Simulation summary

We ran LAK on WAs [P4/nmm] and found that its volume is 16.0 Å³/atom.
We ran HSEsol on BaCO3 [R3m] and found that its calculated smallest direct gap is 6.515 eV.